(110)-oriented Au<sub>4</sub>Ti surface (I4/m), 4.5 Å thick
functional: PBE
DOS within ~0.2 eV of E<sub>F</sub>: 0.767 states/eV per atom

MgO<sub>2</sub>Zn (P-4m2), neutral point defect V<sub>Mg</sub>, supercell of 32 atoms
functional: PBEsol
theoretical width of the largest electronic gap close to E<sub>F</sub>: 1.864 eV
theoretical electronic gap between occupied and empty levels: 0.000 eV
experimental value: Mg0.5Zn0.5O (alloy): band gap = 4.5 eV (film, metastable solid solution)

SnSi5N8 (R-3m), neutral N vacancy (next to 4 Si), 28-atom cell, from the pure elements
functional: MACE-MPA-0 (machine-learned potential)
formation energy: 4.67 eV

C<sub>5</sub>Si<sub>4</sub>Ti (Imm2)
functional: PBEsol0
theoretical energy gap: 2.77 eV

polar orthorhombic HfO<sub>2</sub> (Pca2<sub>1</sub>), neutral point defect V<sub>Hf</sub>, supercell of 24 atoms
functional: optB88-vdW
theoretical width of the largest electronic gap close to E<sub>F</sub>: 3.829 eV
theoretical electronic gap between occupied and empty levels: 0.000 eV
experimental value: undoped HfO2 (monoclinic, P21/c): band gap = 5.7 eV

ZrSiO4 (F-43m), neutral Si vacancy, 24-atom cell
functional: PBEsol
net spin magnetisation per cell: 2 Bohr magnetons
largest local magnetic moment (spin contribution): 0.529 Bohr magnetons

(010)-oriented S<sub>3</sub>SnSr surface (Pnma), 3.9 Å thick
functional: PBEsol
specific surface energy: 0.28 J/m²

C<sub>3</sub>GeSi<sub>2</sub>Sn<sub>2</sub> (R3m)
functional: PBE
DOS within ~0.4 eV of E<sub>F</sub>: 0.252 states/eV per atom

Ni2AlIn5 (P2/m)
functional: PET-OMat-S (machine-learned potential)
K<sub>0</sub>: 50 GPa

Ni<sub>3</sub>Sb<sub>2</sub>Sn<sub>2</sub> (C2/m)
functional: MACE-MPA-0 (machine-learned potential)
atomic volume: 18.7 Å^3/atom

N<sub>2</sub>WZr (P-6)
functional: r²SCAN
atomic volume: 11.8 Å^3/atom

Se<sub>10</sub>Sn<sub>3</sub>Zr<sub>2</sub> (C2/m)
functional: LDA
remark: doubtful: it includes the strain energy of another functional's geometry
E<sub>f</sub>: -0.68 eV per atom

AgCl<sub>4</sub>In (P-1)
functional: LDA
remark: doubtful
harmonic average of the effective mass of holes over crystal directions: 2.796 mₑ

Pb<sub>2</sub>SSe (P4/mmm)
functional: WC
remark: doubtful: it includes the strain energy of another functional's geometry
ΔH<sub>mix</sub> relative to PbSe (Fm-3m) and PbS (Fm-3m): 13.20 meV/atom

Na4ZrCO6 (C2)
functional: PBE
shortest interatomic distance: 1.290 Å

Al<sub>3</sub>InN<sub>4</sub> (P3m1), point defect Si<sub>Al</sub> (site 1 of 3), 8.33% Si doping
functional: PBE0
remark: doubtful
net spin magnetisation per cell: 0.500 Bohr magnetons
largest local magnetic moment (spin contribution): 0.036 Bohr magnetons